Computed values

| compound | space group | system | theory | remark | result |
|---|---|---|---|---|---|
| TiMo2Al8 intermetallic | #8 | - | r2SCAN+SOC | - | DOS within ~0.4 eV of EF 0.406 states/eV per atom |
| ZnAl5S8 (zinc aluminum sulfide) | #119 | neutral S vacancy defect (next to 3 Al and 1 Zn), supercell of 28 atoms | BEEF-vdW | - | DOS within ~0.4 eV of EF 0.175 states/eV per atom |
| HfCoNiIn intermetallic | #216 | Fe substitutional on Ni, 1 of 8 replaced | hybrid DFT (HSE06) | - | DOS within ~0.4 eV of EF 0.313 states/eV per atom; spin polarization ratio near the Fermi energy 10.90 %; total spin magnetic moment of the cell 14.75 μB; largest on-site spin moment 2.259 μB |
| Ge5Si2C9 | Pm | Li substituting for Si (next to 1 C), 25% Li | vdW-DF | - | DOS within ~0.4 eV of EF 0.149 states/eV per atom |
| PtPS | P213 | - | MS-B86bl | - | DOS within ~0.4 eV of EF 0.486 states/eV per atom |
| LaAu2ZnAl2 intermetallic | #12 | Ga substitutional on Au, 1 of 8 replaced | hybrid DFT (HSE06) | - | DOS within ~0.4 eV of EF 0.339 states/eV per atom |
| pentatitanium trisilicide | #193 | Pb substitutional on Ti (8-fold site), 1 of 30 replaced | DFT (r2SCAN) | - | DOS within ~0.4 eV of EF 0.674 states/eV per atom |
| TiMn2 intermetallic | #227 | Fe substitutional on Mn, 1 of 16 replaced | DFT (PBEsol) | - | DOS within ~0.4 eV of EF 1.275 states/eV per atom; spin polarization ratio near the Fermi energy 11.30 %; total spin magnetic moment of the cell 8.121 μB; largest on-site spin moment 1.118 μB |
| AuCu4Sn | F-43m | Si substituting for Sn, 1 in 4 | r2SCAN+SOC | - | DOS within ~0.4 eV of EF 0.330 states/eV per atom |
| MgFeCr3AlO8 | #160 | - | SCAN+rVV10 | not the ground state | DOS within ~0.4 eV of EF 0.195 states/eV per atom; spin polarization ratio near the Fermi energy -100 %; largest on-site spin moment 3.634 μB |
| FePtPdCu intermetallic | #119 | - | MS-PBEl | - | DOS within ~0.4 eV of EF 0.446 states/eV per atom; spin polarization ratio near the Fermi energy -34.87 %; largest on-site spin moment 3.331 μB |
| dinickel boride | #140 | Ge substitutional on Ni, 1 of 16 replaced | optPBE-vdW | - | DOS within ~0.4 eV of EF 0.563 states/eV per atom |
| Mo2RhNi intermetallic | #47 | neutral Rh vacancy defect, supercell of 32 atoms | HSE12 | - | DOS within ~0.4 eV of EF 0.497 states/eV per atom |
| Ca2MgNi2 intermetallic | #12 | Mn substitutional on Mg, 1 of 7 replaced | HSEsol | - | DOS within ~0.4 eV of EF 0.344 states/eV per atom; spin polarization ratio near the Fermi energy -1.89 %; total spin magnetic moment of the cell 4.865 μB; largest on-site spin moment 4.184 μB |
| Ca2Cu4PtGe3 (calcium copper platinum germanide) | #21 | - | DFT (PBEsol) | - | DOS within ~0.4 eV of EF 0.396 states/eV per atom |
| Hf5Pt3 intermetallic | #193 | neutral antisite Hf on the Pt sublattice, supercell of 32 atoms | MS-PBEl | - | DOS within ~0.4 eV of EF 0.854 states/eV per atom |